First-principles data

* GaAl2N3 [#156], (10-10) plane strained biaxially by +1.5%: GGA-PBEsol m_e* 0.24 m_0
* ScPbPBr2 [#187]: LDA m_e* 0.32 m_0
* TlMnF3 [Pm-3m], +2.25% uniaxial strain along [001], other dimensions held: LDA (remark: doubtful) m_e* 0.48 m_0
* Zn4SeS3 [P-43m]: SCAN m_e* 0.18 m_0
* Cs2AuInI6 [Pmn21]: GGA-PBE m_e* 0.38 m_0
* Mo4SeTe7 [P3m1], +0.5% uniaxial strain along [1-100]: rev-vdW-DF2 m_e* 0.82 m_0
* CdGaS2Cl [#10]: LDA m_e* 0.21 m_0
* ZrSn2S6 [C2/m]: GGA-PBEsol m_e* 0.72 m_0
* Zn2SiO4 [I-42d]: r²SCAN m_e* 0.35 m_0
* SnPtS2Se2 [#6]: PBE+D3(BJ) (remark: doubtful: the gap is so narrow that the bands may be inverted) m_e* 0.63 m_0
* WSSe [Cm], +1.5% uniaxial strain along [010]: GFN1-xTB (tight binding) (remark: doubtful) m_e* 0.86 m_0
* BeZnSTe [#8], (001) plane strained biaxially by +1.6%: r²SCAN m_e* 0.45 m_0
* PbSiCS [#160], P = 2 GPa: GGA-PBE m_e* 0.26 m_0
* Na3NbSe4 [#217]: GGA-PBE m_e* 0.92 m_0
* Ca5As3H [#193], (0001) plane strained biaxially by -1%: GLLB-SC m_e* 0.92 m_0
* lithium calcium germanate [#121]: r²SCAN+rVV10 m_e* 0.48 m_0